Al2 B2 Cr1 Mo1 (space group Amm2, #38)
functional: r²SCAN
net spin moment: 0.00 μB/atom

Co2 Sn2 Th1 (space group P4/nmm, #129)
functional: r²SCAN
net spin moment: 0.00 μB/atom